DFT results

r2SCAN+rVV10//rev-vdW-DF2 gives N adatom on the Ir(211) surface with an initial NH areal density of 9.1 nm⁻² (simulation cell of 1.09 nm² in the surface plane) (remark: the same calculation in rev-vdW-DF2 missed its lab check on clean surfaces) a formation energy (against NH3(g) and H2(g)) of 1.54 eV and a change in adsorption energy from the clean surface (positive if weaker) of 1.32 eV.